vdW-DF2 predicts that a 2D sheet of HfSeTe (bilayer, one layer rotated by 180°, Te directly above Hf) has a binding energy per unit area between the two layers of 0.222 J/m^2. DFT-PBEsol predicts that cristobalite-type boron phosphate in I$\bar{4}$ (remark: doubtful) has a hole eff. mass (directional harmonic avg.) of 3.617 m_e.